Calculated properties

Mg3Zn4Si2 [P-62m]; DFT-r2SCAN; DOS within ~0.2 eV of EF 0.344 states/eV per atom
Al2 Cu1 Ir1 [Cmme], external pressure of 3 GPa; DFT-r2SCAN; calculated band gap 0.0 eV
Hf5 In1 N4 [C2/m]; DFT-PBEsol; volume 14 Å^3/atom
Pt1 S2 Se4 Ta2 [P3m1]; r2SCAN+D3(BJ); formation energy -0.6 eV/atom
Co1 Ni5 Pd1 Pt1 [P4/mmm], uniaxial [110] strain of +1%; DFT-r2SCAN; magnetic moment 0.8 μ_B/atom
Co6 Ga1 Mn5 [Cmmm]; vdW-DF-cx; calculated band gap 0.0 eV
Na6 O7 Si2 [P2/c], (001)-plane biaxial strain: +1%; DD-r2SCANH; calculated smallest direct gap 7.559 eV
Cr3 Cu2 S8 Sb1 [R-3m]; DFT-HSE06; DOS within ~0.4 eV of EF 0.088 states/eV per atom; spin polarization near EF 30.16 %; maximum spin magnetic moment on a single atom 2.960 Bohr magnetons
Ag1 C2 K1 N2 [R-3m]; AM05; me* 0.85 m_0
Cu3Sn [P63/mmc]; DFT-r2SCAN; lattice constant a 5.543 Å; cell length c 4.241 Å; crystallographic density Dx 9.104 g/cm³; mean nearest-neighbour distance 2.612 Å; smallest first-neighbour distance of copper 2.574 Å; longest Cu bond length in the first coordination shell 2.969 Å; vs expt.: Cu3Sn (phase not stated): density = 8.9 g/cm³ (298 K)
Hf1 Nb1 O6 Pb2 [Fm-3m]; DFT-PBEsol; volume 14 Å^3/atom
PbMn2Cl6 [P-31m], +2% uniaxial strain along [0001]; PBEsol+DMFT; largest paramagnetic-state d-shell local moment at long times 4.849 Bohr magnetons; largest unscreened (instantaneous) d-shell local moment 4.864 Bohr magnetons
Pt1 Rh5 [P-62m]; DFT-PBEsol; formation energy 0.0 eV/atom
Ge1 O1 Se1 [P3_1]; DFT-r2SCAN; bulk modulus K 36 GPa
ordered TiSnS2.5Se1.5 [P3m1]; PBE0-1/3; calculated smallest direct gap 2.190 eV
Ca3Cu2Cd2P4 [P-3m1], on the lattice of Ca3Cu2Zn2P4; DFT-HSE06; calculated band gap 0.7 eV